Computed values

When Ru(Me-amd)2(CO)2 adsorbed on Ru(0001) precovered with 15.7 Zn per nm² (1.59 nm² cell, Me-amd: N,N'-dimethylacetamidinate) is calculated with optB88-vdW//rev-vdW-DF2 (remark: the same calculation in rev-vdW-DF2 missed its lab check on clean surfaces; the clean surface was searched harder than the layer; it binds differently on the clean surface), the ΔE_ads relative to the clean surface (positive = weaker adsorption) is 3.82 eV.
When MoHCp(CO)3 adsorbed on Mo(110) precovered with 11.4 O per nm² (simulation cell of 1.75 nm² in the surface plane) is calculated with RPBE//rev-vdW-DF2 (remark: the same calculation in rev-vdW-DF2 missed its lab check on clean surfaces; a bond is so stretched that an adsorbate may be little more than its pieces; it may split as it lands; an adsorbed state may be short-lived; the layer has a lower arrangement that the search missed), the ΔE_ads relative to the clean surface (positive = weaker adsorption) is 2.50 eV.
When SiHI2 adsorbed on Co/Si-terminated CoSi(100) precovered with 2.6 acac per nm² (1.56 nm² cell, acac: acetylacetonate) is calculated with rev-vdW-DF2 (remark: this method missed its lab check on clean surfaces; the clean surface's cell may differ in width), the ΔE_ads relative to the clean surface (positive = weaker adsorption) is 1.42 eV.
We ran rev-vdW-DF2 on C2H5 on Rh(111) + 2.5 Me-amd/nm² precoverage (1.57 nm² cell, Me-amd: N,N'-dimethylacetamidinate) (remark: this method missed its lab check on clean surfaces; the clean surface's cell may differ in width) and found that its ΔE_ads relative to the clean surface (positive = weaker adsorption) is 0.05 eV.